DFT results

crystal & symmetry & system & functional & remark & O 1s BE shift referenced to the same crystallographic site in the pristine host [eV] & O 1s BE shift referenced to the mean over O sites in the pristine host [eV] & initial-state O 1s binding-energy shift with respect to the corresponding site in the pristine crystal [eV] & ΔEB(O 1s) due to final-state effects (vs. the same site in the pristine host) [eV] \\
\hline
monoclinic IGZO & P2/m, #10 & V_O-Al_Ga associate, Ga and Zn ordered in rows, charge +2, on the O site with 1 Ga at 1.94 Å and 3 In at 2.21 to 2.23 Å, atom: O with 1 Al at 1.73 Å and 2 Zn at 1.99 Å, 1.7 Å from the defect & r2SCAN ΔSCF & such values missed their lab check & 0.40 & 0.48 & 0.25 & 0.15 \\